- Ga4Te2SeS (space group Cm): MACE-MPA-0+D3(BJ) (machine-learned potential) E_form -0.48 eV per atom